First-principles data

Ta2WS6 [C2/m] was studied in SG4 (remark: doubtful: it includes the strain energy of another functional's geometry), where its ΔE_f equals -0.92 eV/atom.

Ag2SnTiS4 [Pmn21] was studied in DFT (PBEsol), where its ΔE_f equals -0.58 eV/atom.

Co2Cu5Al [R-3m] was studied in BEEF-vdW (remark: doubtful: it includes the strain energy of another functional's geometry), where its ΔE_f equals 0.10 eV/atom.

Within DFT (PBEsol), GaAlSb₂ [I-42d] is found to have a ΔE_f of -0.12 eV/atom.

Within HSE06 hybrid DFT, ScTi₂NbC₄ [Imma] is found to have a ΔE_f of -0.86 eV/atom.

Within r2SCAN meta-GGA, Rb₂CdF₂Cl₂ [I4/mmm] is found to have a ΔE_f of -2.38 eV/atom.

CuInCl₄ [I-4] was studied in DFT (PBEsol), where its ΔE_f equals -0.88 eV/atom.

Within rev-vdW-DF2, HfZrSSe₃ [Cm] is found to have a ΔE_f of -1.46 eV/atom.

Zr4PtGa [I422] was studied in DFT (PBEsol), where its ΔE_f equals -0.63 eV/atom.

LuScFe₄C₄ [F222] was studied in r2SCAN meta-GGA, where its ΔE_f equals -0.18 eV/atom.

PtNiCu₆ [C2/m] was studied in r2SCAN meta-GGA, where its ΔE_f equals -0.05 eV/atom.

A nanosheet of NbSnS₂Se₂ [C2/m] (layer count 1) was studied in rev-vdW-DF2, where its ΔE_f equals -0.58 eV/atom.

Ba₄Sr₄Cu₃AgSb₄ [P-43m] was studied in r2SCAN+rVV10 (remark: doubtful: it includes the strain energy of another functional's geometry), where its ΔE_f equals -0.69 eV/atom.

Within r2SCAN meta-GGA, PdFeCu3Ni2 [P1] is found to have a ΔE_f of 0.01 eV/atom.

Within DFT-LDA, Na2CdBr3Cl [Amm2] is found to have a ΔE_f of -1.55 eV/atom.

Al6As5N [P31m] was studied in HSE06 hybrid DFT (remark: doubtful: it includes the strain energy of another functional's geometry), where its ΔE_f equals -0.66 eV/atom.

Mn₁₁FePt₄Pd₂Ni₂ [I4mm] was studied in DFT (PBEsol) (remark: doubtful), where its ΔE_f equals -0.06 eV/atom.

Within r2SCAN+D3(BJ), Zn3Al4Ga [R-3m] (remark: doubtful: it includes the strain energy of another functional's geometry) is found to have a ΔE_f of 0.05 eV/atom.

La₃ZnIn₂ [P-3m1] was studied in SCAN+rVV10 (remark: doubtful: it includes the strain energy of another functional's geometry), where its ΔE_f equals -0.57 eV/atom.

MoW2Ge3Si3 [Amm2] was studied in HSE06 hybrid DFT (remark: doubtful: it includes the strain energy of another functional's geometry), where its ΔE_f equals -0.20 eV/atom.

Sr₄Ni₄Sn₂Si₃Ge₃ [Cm] was studied in HSE06 hybrid DFT (remark: doubtful: it includes the strain energy of another functional's geometry), where its ΔE_f equals -0.48 eV/atom.

La₂ScTe₂S₂ [I4/mmm] was studied in DFT-LDA (remark: doubtful: it includes the strain energy of another functional's geometry), where its ΔE_f equals -1.87 eV/atom.

BaSrNiH₄ [Cmcm] was studied in HSE06 hybrid DFT, where its ΔE_f equals -0.44 eV/atom.

Within PET-OMAD-S (machine-learned potential), Hf₃TiIn₂Al₂ [I4mm] is found to have a ΔE_f of -0.31 eV/atom.